Within r2SCAN + T-matrix and Boltzmann transport, C-site Li in 4H-SiC (4H, C(k) site, q = -1, off-center Li (vacancy-interstitial-like), no phonon-carrier scattering, orientational average) (remark: this method missed its lab check on dopants that give free carriers; the defect's scattering is probably a little low) is found to have a defect concentration giving Δκ_L/κ_L,0 = −10% at 300 K of 4.9e+18 cm⁻³ and a defect concentration giving Δκ_L/κ_L,0 = −50% at 300 K of 8.2e+19 cm⁻³.
Al-site Be in corundum (Al2O3) (-1 charge state, Be relaxed off-center, excluding scattering by free carriers, orientationally averaged) was studied in HSE06 (partly with r2SCAN force constants) + T-matrix and Boltzmann transport (remark: the same calculation in r2SCAN missed its lab check on dopants that give free carriers; the defect's scattering is probably a little low), where its defect concentration giving Δκ_L/κ_L,0 = −10% at 300 K equals 7.5e+19 cm⁻³.